Calculated properties

compound & symmetry & system & theory & remark & energy difference ΔE with respect to the P63mc phase [meV per atom] \\
\hline
silver iodide-IV & - & - & vdW-DF & - & 1.17 \\
WC-type molybdenum mononitride & P-6m2 & - & PBE+D2 & doubtful: it includes the strain energy of another functional's geometry & 109.2 \\
2H-silicon carbide & - & wurtzite input cell & DFT (PBEsol) & - & 3.27 \\
zinc-blende ZnS & - & - & PET-OMat-S (machine-learned potential) & - & -0.23 \\
2H-tin disulfide & - & - & PBE+D3(BJ) & - & -1.11 \\
tungsten mononitride (WN) & F-43m & - & PET-OMAD-S (machine-learned potential) & - & 447.1 \\
calcium digermanide (CaGe$_{2}$) & I4/mmm & - & DFT-LDA & doubtful: it includes the strain energy of another functional's geometry & 175.1 \\
NaCl-type gallium nitride & - & - & PBE+D3(BJ) & - & 157.3 \\
ordered ZnS$_{0.5}$Se$_{0.5}$ & R3m & - & PET-OMAD-S (machine-learned potential) & - & -2.09 \\